According to DFT (r2SCAN), a (111)-oriented surface of Sr2OsH6 (Fm-3m) (Sr-terminated, with 3 H beneath) has a γ_surf of 0.6 J/m2. According to DFT (r2SCAN), the (110) surface of ZnPdGaO4 (C2/m) (ending in half a plane of Pd over Zn) has a γ_surf of 0.9 J/m2.